Computed values

TaW2Co2NiB3 (P21/c), (001) surface, no spin by LDA => work function 4.54 eV
PbLu15Ti16O56 (R-3m) by r2SCAN => energy of formation -3.51 eV/atom